Simulation summary

Formula; Space group; Functional; Remark; Result
Cs2SCl6; #225; r²SCAN + spin-orbit coupling; -; "valence spin splitting 0.00 meV; valence spin splitting coefficient α 0.00 eV Å; conduction spin splitting 0.00 meV; conduction spin splitting coefficient α 0.00 eV Å"
MgSnAs2O8; #12; r²SCAN; -; "field gradient Vzz (Mg) -2.96 ×10²¹ V/m²; field gradient's asymmetry (Mg) 0.27; quadrupole coupling size (Mg) 14.2 MHz; highest NQR line (Mg) 4.21 MHz; field gradient Vzz (Sn) -8.29 ×10²¹ V/m²; field gradient's asymmetry (Sn) 0.32"
RbNaSb2O4; C2; r²SCAN + spin-orbit coupling; -; r2SCAN gap with the coupling 2.64 eV
AlNaSe2; #140; r²SCAN; -; formation energy -1.21 eV per atom
Au3CuBa2Sb4; #115; r²SCAN+rVV10; -; "nearest neighbours (Au–Sb) 2.71 Å; nearest neighbours (Cu–Sb) 2.76 Å; nearest neighbours (Ba–Cu) 3.58 Å"
SnAuPt6; #123; r²SCAN; -; "nearest neighbours (Pt–Pt) 2.82 Å; nearest neighbours (Pt–Sn) 2.82 Å; nearest neighbours (Pt–Au) 2.83 Å"
Na2PdIBr6; P1; r²SCAN+rVV10; -; "nearest neighbours (Pd–Br) 2.49 Å; nearest neighbours (I–Br) 2.71 Å; nearest neighbours (Na–Br) 2.86 Å"
K3Sm3NpS8; R-3m; r²SCAN+rVV10 shifted to the HSE06 gap; 4f levels left out; "onset of direct absorption at 1 per μm 3.14 eV; calculated onset above band gap 0.15 eV; onset of direct absorption at 10 per μm 3.96 eV; direct absorption at 589 nm 0.00 per μm; efficiency of an ideal solar cell 0.5 μm thick by direct absorption 1.6 %"